Calculated properties

* interstitial V in amorphous W2C, initially placed in the largest voids and relaxed, averaged over sites: PBEsol on r²SCAN geometries (remark: the same calculation in r2SCAN missed its lab check; a learned potential made the glass; the glass settled further at some sites; single hops understate the barrier to diffusion) min E_m (single hop) 1.87 eV, solution energy at the easiest hop's saddle against bulk V 1.31 eV
* interstitial Na in amorphous W39Si23N38, initially placed in the largest voids and relaxed, averaged over sites: PBEsol on r²SCAN geometries (remark: the same calculation in r2SCAN missed its lab check; a learned potential made the glass; the glass settled further at some sites; single hops understate the barrier to diffusion) min E_m (single hop) 2.35 eV, solution energy at the easiest hop's saddle against bulk Na 1.91 eV
* interstitial K in amorphous Ru50Zr50, initially placed in the largest voids and relaxed, averaged over sites: PBEsol on r²SCAN geometries (remark: the same calculation in r2SCAN missed its lab check; a learned potential made the glass; single hops understate the barrier to diffusion) min E_m (single hop) 1.17 eV
* interstitial Sn in amorphous Cu50Zr50, initially placed in the largest voids and relaxed, averaged over sites: r2SCAN (remark: this method missed its lab check; a learned potential made the glass; other atoms move most in some hops; single hops understate the barrier to diffusion) min E_m (single hop) 1.14 eV
* interstitial P in amorphous TaC, initially placed in the largest voids and relaxed, averaged over sites: RPBE on r²SCAN geometries (remark: the same calculation in r2SCAN missed its lab check; a learned potential made the glass; the glass settled further at some sites; single hops understate the barrier to diffusion) min E_m (single hop) 1.38 eV, solution energy at the easiest hop's saddle against bulk P 1.51 eV
* interstitial K in amorphous TiN, initially placed in the largest voids and relaxed, averaged over sites: RPBE on r²SCAN geometries (remark: the same calculation in r2SCAN missed its lab check; a learned potential made the glass; the glass settled further at some sites; single hops understate the barrier to diffusion) min E_m (single hop) 2.22 eV
* interstitial Nb in amorphous Hf41Si11N48, initially placed in the largest voids and relaxed, averaged over sites: r2SCAN (remark: this method missed its lab check; a learned potential made the glass; single hops understate the barrier to diffusion) min E_m (single hop) 1.48 eV, solution energy at the easiest hop's saddle against bulk Nb 2.32 eV
* interstitial Y in amorphous W50Si20N30, initially placed in the largest voids and relaxed, averaged over sites: r2SCAN (remark: this method missed its lab check; a learned potential made the glass; other atoms move most in some hops; a lower path may be missing; single hops understate the barrier to diffusion) min E_m (single hop) 2.29 eV